First-principles data

Measurements on Na2Mn(SO4)2·2H2O (P21/c) find a formation enthalpy of -732.7 kcal/mol for Na2Mn(SO4)2(H2O)2 (298 K). When monoclinic Na$_{2}$Mn(SO$_{4}$)$_{2}$·2H$_{2}$O (#14) is calculated with r²SCAN+U, the formation energy is -1.7 eV per atom.

When triclinic CaSiAs$_{2}$S$_{6}$ (#1) is calculated with r²SCAN, the volume is 26 Å³ per atom.

When the (11-23) surface of LuScVFe3 (R3m) is calculated with r²SCAN, the surface energy is 1.9 J/m².

When La2Co4Cu5Ag (Pmmm) is calculated with r²SCAN, the shear modulus is 38 GPa and the Young's modulus is 103 GPa.